DFT results

Task: estimate the GGA-PBE result for rhombohedral Al2CTe (space group R3m) (uniaxial [1-100] strain of -2%).
Answer: strain energy 3.910 meV atom⁻¹ and tension-positive uniaxial stress -3.146 GPa

Q: What does RPBE give for vacancy-ordered double perovskite Cs2PbCl6 (space group Fm-3m) (+1.5% uniaxial strain along [111])?
A: The strain energy is 0.406 meV atom⁻¹ and the tension-positive uniaxial stress is 0.235 GPa.

Q: What does BLYP+SOC give for trigonal Ge5Sn3 (space group P3m1) (uniaxial [0001] strain of -3.6%) (remark: doubtful)?
A: The strain energy is 11.45 meV atom⁻¹.

Task: estimate the MACE-MPA-0 (machine-learned potential) result for MnB2VO6 (space group R-3) (+3.38% shear strain between [11-20] and [1-100]).
Answer: strain energy 2.743 meV atom⁻¹ and tangential stress 2.663 GPa

Task: estimate the optB88-vdW result for an atomically thin sheet of CuGaBr4 (isotropic in-plane strain of +4%).
Answer: strain energy 17.88 meV atom⁻¹ and avg. in-plane σ2D (tension > 0) 1.551 N/m

Q: What does GGA-PBEsol give for trigonal Ga3PAs2 (space group P3m1) (+1.12% shear, axes [1-100] and [0001])?
A: The strain energy is 0.360 meV atom⁻¹ and the tangential stress is 0.466 GPa.

Task: estimate the LDA result for tetragonal TlAlSe2 (space group I4/mcm) (+2.25% biaxial strain in (100), no Poisson relaxation).
Answer: strain energy 7.157 meV atom⁻¹ and average of the two in-plane principal stresses (tension taken as positive) 2.087 GPa

Task: estimate the PBE+D3(BJ) result for zinc-blende ZnO (uniaxial [111] strain of +0.8%).
Answer: strain energy 0.352 meV atom⁻¹ and tension-positive uniaxial stress 1.286 GPa

Task: estimate the PET-MAD-S 1.6 (machine-learned potential) result for orthorhombic CuInAsCl (space group I212121) (+2.4% biaxial strain parallel to (001)).
Answer: strain energy 4.157 meV atom⁻¹ and average of the two in-plane principal stresses (tension taken as positive) 1.136 GPa

Q: What does GFN1-xTB (tight binding) give for γ-Si3N4 (space group Fd-3m) (+0.5% biaxial strain parallel to (001))?
A: The strain energy is 0.720 meV atom⁻¹ and the average of the two in-plane principal stresses (tension taken as positive) is 2.541 GPa.

Task: estimate the PBE+D3(BJ) result for monoclinic Cd2SnZnO4 (space group Pm) (+1.2% biaxial strain parallel to (001)).
Answer: strain energy 1.411 meV atom⁻¹ and average of the two in-plane principal stresses (tension taken as positive) 1.305 GPa

Q: What does PET-MAD-S 1.6 (machine-learned potential) give for Mg2TiSiO6 (space group R3) (-0.8% biaxial strain in the (10-10) plane)?
A: The strain energy is 1.299 meV atom⁻¹ and the average of the two in-plane principal stresses (tension taken as positive) is -2.876 GPa.

Q: What does MACE-MPA-0 (machine-learned potential) give for cubic PrYAl4 (space group F-43m) (-1% biaxial strain parallel to (001))?
A: The strain energy is 2.007 meV atom⁻¹ and the average of the two in-plane principal stresses (tension taken as positive) is -1.550 GPa.

Q: What does PET-OMat-S+D3(BJ) (machine-learned potential) give for an atomically thin sheet of Al2TeSe (isotropic in-plane strain of +2%)?
A: The strain energy is 6.547 meV atom⁻¹ and the avg. in-plane σ2D (tension > 0) is 1.506 N/m.

Q: What does SevenNet-0 (machine-learned potential) give for a sheet of WTe2 (+0.8% biaxial strain in its plane)?
A: The strain energy is 0.914 meV atom⁻¹ and the avg. in-plane σ2D (tension > 0) is 0.477 N/m.

Task: estimate the LDA result for rhombohedral Pb2ZrSnO6 (space group R3m) (-1.6% biaxial strain parallel to (0001)) (remark: doubtful).
Answer: strain energy 6.730 meV atom⁻¹

Q: What does r²SCAN give for trigonal MgZn5O6 (space group P3m1) (uniaxial [1-100] strain of -1%)?
A: The strain energy is 0.439 meV atom⁻¹ and the tension-positive uniaxial stress is -1.210 GPa.

Q: What does MACE-MPA-0 (machine-learned potential) give for orthorhombic WHfO4 (space group Cmmm) (-1.2% biaxial strain parallel to (001)) (remark: doubtful: it relaxed to a cell whose proportions differ from the given one's by over 8%)?
A: The strain energy is 2.728 meV atom⁻¹ and the average of the two in-plane principal stresses (tension taken as positive) is -2.913 GPa.

Q: What does GGA-PBEsol give for Cu2O (space group Pn-3m) (+2.25% shear strain between [001] and [110])?
A: The strain energy is 0.085 meV atom⁻¹.

Q: What does PET-OMAD-S (machine-learned potential) give for trigonal GaVC2 (space group P3m1) (-1% biaxial strain parallel to (0001))?
A: The strain energy is 2.237 meV atom⁻¹ and the average of the two in-plane principal stresses (tension taken as positive) is -3.019 GPa.

Q: What does GGA-PBE give for trigonal K3S2O (space group P3) (+1.6% biaxial strain in (0001), no Poisson relaxation)?
A: The strain energy is 1.709 meV atom⁻¹ and the average of the two in-plane principal stresses (tension taken as positive) is 0.717 GPa.

Q: What does CHGNet 0.3.0 (machine-learned potential) give for an atomically thin sheet of PtSSe (isotropic in-plane strain of +2.4%)?
A: The strain energy is 5.497 meV atom⁻¹ and the avg. in-plane σ2D (tension > 0) is 0.905 N/m.

Task: estimate the PBE+D3(BJ) result for monoclinic Mg2ZnCl6 (space group C2/m) (+1% biaxial strain parallel to (001)).
Answer: strain energy 0.996 meV atom⁻¹ and average of the two in-plane principal stresses (tension taken as positive) 0.868 GPa

Task: estimate the SevenNet-l3i5 (machine-learned potential) result for monoclinic YScTa2O8 (space group P2) (+1.6% biaxial strain in (001), no Poisson relaxation).
Answer: strain energy 6.798 meV atom⁻¹ and average of the two in-plane principal stresses (tension taken as positive) 5.238 GPa